Calculated properties

DFT-r2SCAN gives KTmS2 (R-3m) a theoretical density of 4.52 g/cc and an E_hull (compound itself excluded from the hull) of -213 meV per atom.
DFT-r2SCAN predicts that delafossite CuGaO2 (R-3m) has a low-frequency dielectric constant of 9.8.
DFT-r2SCAN predicts that hexagonal BaTiS₃ (P6₃/mmc) has a theoretical density of 4.02 g/cc, an E_hull (compound itself excluded from the hull) of 13 meV per atom, an E_coh per atom of 5.05 eV atom⁻¹ and an electronic DOS g(EF) of 0.05 per eV per atom.
DFT-PBEsol gives BaPt₅Si (P4/mmm) a net spin moment of 0.00 μ_B/atom.
DFT-r2SCAN gives BaGe₂As₂ (P4₂mc) a theoretical density of 5.34 g/cc, an E_hull (compound itself excluded from the hull) of -17 meV per atom and an E_coh per atom of 3.73 eV atom⁻¹. In the lab, BaGe2As2 (P42mc) shows a density of 5.37 g/cm³ (single crystal, measured density).
r2SCAN+rVV10 predicts that 2H-LiNbSe2 (P63/mmc) has a formation energy from the elements of -1.25 eV atom⁻¹.
DFT-r2SCAN gives Tl₄GeO₄ (I-4) a m*_DOS,e of 2.78 m_0, a lightest principal electron mass of 0.38 m_0, a largest principal value of the conduction-band effective mass tensor of 1.79 m_0, an energy separation to the next conduction band at the CBM of 0.77 eV, a valence-band DOS effective mass of 2.45 m_0 and a smallest principal effective mass of holes of 1.56 m_0.
PBEsol, Reuss's bound at 300 K predicts that YPdP (P6₃/mmc) has a PBEsol Reuss bulk modulus KR at room temperature of 115.2 GPa.
HSE06 with spin-orbit coupling gives Ba₃GeO (Pm-3m) an energy gap Eg from HSE06 with spin-orbit interaction of 0.00 eV, an E_inv (HSE06, negative for inverted bands) of -0.35 eV and a topological energy gap from the HSE06 hybrid functional of 0.00 eV.
DFT-PBEsol predicts that CaY₃Pd₄ (Im-3m) (wavelength: 633, thickness: 10) has a b* color value (+ yellow, − blue) of 16, a C* (CIE L*C*h) of 17, a solar absorptance αs (flat surface) of 39 %, a T_vis (daylight, 10 nm thick film) of 48 %, a photon-energy span of the hyperbolic band of 0.00 eV and a reflectance difference between polarizations at 633 nm of 0 points.
PBE0 predicts that BaMg(CO3)2 (R-3c) has an Eg^PBE0 of 7.04 eV.
r2SCAN+rVV10 predicts that NaSr₂Ni₃N₃ (Pmmm) has a theoretical density of 4.77 g/cc, an E_hull (compound itself excluded from the hull) of 34 meV per atom, an E_coh per atom of 4.26 eV atom⁻¹ and an electronic DOS g(EF) of 0.37 per eV per atom.